Crystal; Symmetry; System; Functional; V/N [Å³/atom]
PbSiGe₂; Pmm2; +1.5% uniaxial deformation along [100]; PET-OMAD-S (machine-learned potential); 26.2